Calculated properties

Compound; Space group; Case; Functional; Remark; Result
TiPtSi; P63mc; -; DFT-r2SCAN; -; density of states within about 0.4 eV of the Fermi level 0.380 states/eV per atom
IrPt7; Fm-3m; neutral hydrogen at an interstitial site, 32 atoms/cell; DFT-PBEsol; -; density of states within about 0.4 eV of the Fermi level 1.415 states/eV per atom
auricupride (AuCu3); -; -; DFT-HSE06; -; density of states within about 0.4 eV of the Fermi level 0.237 states/eV per atom
Ir7Zn; Fm-3m; -; HISS; doubtful; density of states within about 0.4 eV of the Fermi level 0.456 states/eV per atom
Ru2Si; Pnma; palladium replacing ruthenium (site 2 of 2), sublattice concentration 1/16; r2SCAN+rVV10; -; density of states within about 0.4 eV of the Fermi level 0.707 states/eV per atom
Au2AgInSb; P3m1; neutral Sb-on-In antisite, 30-atom cell; DFT-PBEsol; -; density of states within about 0.4 eV of the Fermi level 0.389 states/eV per atom
Ti2NbSn; Fm-3m; As substituting for Sn, 1 in 8; v2-sregTM; -; density of states within about 0.4 eV of the Fermi level 0.740 states/eV per atom
Heusler MnCo2Si; -; indium replacing cobalt, 6.25% In doping; DFT-r2SCAN; -; "density of states within about 0.4 eV of the Fermi level 0.286 states/eV per atom; spin polarisation near the Fermi level 47.53 %; net spin moment of the cell 43.98 μB; largest spin moment on one atom 3.341 μB"
Ge14Sb2Se19; P1; near configuration; HISS; -; density of states within about 0.4 eV of the Fermi level 0.253 states/eV per atom
Ba2Au4Ga3Sb; P-4m2; germanium replacing antimony, sublattice concentration 1/4; N12; -; density of states within about 0.4 eV of the Fermi level 0.504 states/eV per atom
Mg2AuIn; P4/mmm; lead replacing indium, sublattice concentration 1/8; DFT-PBEsol; -; density of states within about 0.4 eV of the Fermi level 0.353 states/eV per atom
Zr2Ti6Si7Ge; Cm; neutral zirconium vacancy, 32 atoms/cell; DFT-PBEsol; -; density of states within about 0.4 eV of the Fermi level 0.484 states/eV per atom